{"formula": "monoclinic zirconium titanium palladium silicide ZrTiPd2Si4", "sg": "#6", "case": "germanium substitutional on silicon (GeSi) (site 4 of 4), 12.5% Ge", "xc": "r2SCAN+rVV10", "average DOS within approximately ±0.4 eV of the Fermi level [states/eV per atom]": 0.412}
{"formula": "Ti2TaNbC4", "sg": "I4/mmm", "xc": "rev-vdW-DF2", "average DOS within approximately ±0.4 eV of the Fermi level [states/eV per atom]": 0.302}
{"formula": "cubic intermetallic Nb2VMo", "sg": "#225", "case": "neutral molybdenum on the vanadium site (Mo_V), 32-atom cell", "xc": "DFT-LDA", "average DOS within approximately ±0.4 eV of the Fermi level [states/eV per atom]": 1.188}
{"formula": "tetragonal GaIn2SeTe2", "sg": "#107", "case": "neutral missing tellurium atom (VTe) (next to 4 Ga and 2 In), 30-atom cell", "xc": "r²SCAN", "average DOS within approximately ±0.4 eV of the Fermi level [states/eV per atom]": 0.305}
{"formula": "orthorhombic magnesium yttrium rhodium phosphide MgY2Rh4P3", "sg": "#21", "xc": "rev-vdW-DF2", "average DOS within approximately ±0.4 eV of the Fermi level [states/eV per atom]": 0.447}
{"formula": "cubic intermetallic Ti3Sn", "sg": "#221", "case": "hafnium substitutional on tin (HfSn), 1 in 8", "xc": "HSE", "average DOS within approximately ±0.4 eV of the Fermi level [states/eV per atom]": 0.890}
{"formula": "monoclinic strontium nickel germanide Sr2NiGe2", "sg": "#12", "xc": "DFT-LDA", "average DOS within approximately ±0.4 eV of the Fermi level [states/eV per atom]": 0.631}
{"formula": "tetragonal indium oxide In3O4", "sg": "#141", "case": "tin substitutional on indium (SnIn) (4-fold site), 1 in 12", "xc": "rSCAN", "average DOS within approximately ±0.4 eV of the Fermi level [states/eV per atom]": 0.121}
{"formula": "triclinic Ge3Sb2Se3Te3", "sg": "#1", "xc": "r2SCAN+rVV10", "remark": "doubtful: the average over energy may be far from the value at the Fermi level itself, and can even change the other way", "average DOS within approximately ±0.4 eV of the Fermi level [states/eV per atom]": 0.211}
{"formula": "cubic intermetallic Nb6IrSn", "sg": "#200", "xc": "LAK", "average DOS within approximately ±0.4 eV of the Fermi level [states/eV per atom]": 0.936}
{"formula": "tetragonal intermetallic Mg3La4Ag", "sg": "#123", "xc": "HSE", "average DOS within approximately ±0.4 eV of the Fermi level [states/eV per atom]": 0.830}
{"formula": "Zr2MoSi2", "sg": "P4/mbm", "case": "C substituting for Si, 1 in 12", "xc": "HSE", "average DOS within approximately ±0.4 eV of the Fermi level [states/eV per atom]": 0.276}
{"formula": "orthorhombic intermetallic MgHfZrIn", "sg": "#47", "xc": "rVV10", "average DOS within approximately ±0.4 eV of the Fermi level [states/eV per atom]": 0.841}
{"formula": "IrCoGe4", "sg": "P4/mmm", "case": "Pt substituting for Ir, 1 in 4", "xc": "GGA-PBEsol", "average DOS within approximately ±0.4 eV of the Fermi level [states/eV per atom]": 0.387}
{"formula": "MnIr3", "sg": "Pm-3m", "case": "neutral Ir vacancy, 32-atom cell", "xc": "r²SCAN", "average DOS within approximately ±0.4 eV of the Fermi level [states/eV per atom]": 0.996, "degree of spin polarisation around E_F [%]": 44.26, "total spin magnetic moment of the cell [Bohr magnetons]": 19.41, "maximum local spin moment [Bohr magnetons]": 3.392}
{"formula": "V4GaSiN2", "sg": "P-6m2", "case": "In substituting for V (site 1 of 2), 1 in 16", "xc": "rSCAN", "average DOS within approximately ±0.4 eV of the Fermi level [states/eV per atom]": 0.704}
{"formula": "tetragonal intermetallic Y2ZrPd9", "sg": "#123", "xc": "r²SCAN", "average DOS within approximately ±0.4 eV of the Fermi level [states/eV per atom]": 0.330}
{"formula": "orthorhombic intermetallic Ca2Pt3CuAl4", "sg": "#21", "case": "nickel substitutional on aluminum (NiAl) (site 1 of 3), 1 in 12", "xc": "r2SCAN+rVV10", "average DOS within approximately ±0.4 eV of the Fermi level [states/eV per atom]": 0.469}
{"formula": "Mg2ZrRh", "sg": "F-43m", "xc": "HSEsol", "average DOS within approximately ±0.4 eV of the Fermi level [states/eV per atom]": 0.754}
{"formula": "Pd3Se4", "sg": "R-3m", "case": "S substituting for Se (site 1 of 2), 1 in 16", "xc": "rev-vdW-DF2", "average DOS within approximately ±0.4 eV of the Fermi level [states/eV per atom]": 0.399}
{"formula": "orthorhombic intermetallic TaNb3Ni8Cu4", "sg": "#42", "xc": "r²SCAN", "average DOS within approximately ±0.4 eV of the Fermi level [states/eV per atom]": 0.581, "mixing enthalpy with respect to Pmmn NbNi2Cu and Pmmn TaNi2Cu [meV per atom]": 0.058}
{"formula": "monoclinic copper zinc fluoride Cu3ZnF8", "sg": "#8", "case": "antimony substitutional on copper (SbCu) (site 2 of 3), 1 in 9", "xc": "HSE", "average DOS within approximately ±0.4 eV of the Fermi level [states/eV per atom]": 0.030, "degree of spin polarisation around E_F [%]": -86.25, "total spin magnetic moment of the cell [Bohr magnetons]": 7, "maximum local spin moment [Bohr magnetons]": 0.853}
{"formula": "orthorhombic barium gold copper arsenide Ba2AuCu3As4", "sg": "#21", "case": "zinc substitutional on arsenic (ZnAs) (site 1 of 3), 1 in 12", "xc": "r²SCAN", "average DOS within approximately ±0.4 eV of the Fermi level [states/eV per atom]": 0.337}
{"formula": "AuAgIn4", "sg": "P4/mmm", "xc": "r2SCAN+SOC", "average DOS within approximately ±0.4 eV of the Fermi level [states/eV per atom]": 0.322}